Calculated properties

Crystal & Space group & System & Theory & Result \\
\hline
BaBrSe & Immm, No. 71 & uniaxially strained by -1.5% along [010] & r2SCAN & distance from selenium to the furthest atom in its first coordination sphere 2.404 Å; average transverse strain 0.448 % \\
Cu$_3$Mg$_2$Ni & R-3m, No. 166 & - & r2SCAN & electronic density of states near the Fermi level (within about 0.2 eV) 0.342 states/eV per atom \\